We ran DFT-PBEsol on a single Ru atom adsorbed on a pseudomorphic Cu bilayer on Rh(111) (remark: not checked against measurements; a lower route may have been missed; the added element's arrangement is assumed) and found that its Ea for hopping along the fast-diffusion direction is 0.212 eV.
When an isolated W adatom on Cu(111) under 3% biaxial tensile strain is calculated with RPBE (remark: not checked against measurements), the Ea for hopping along the fast-diffusion direction is 0.020 eV.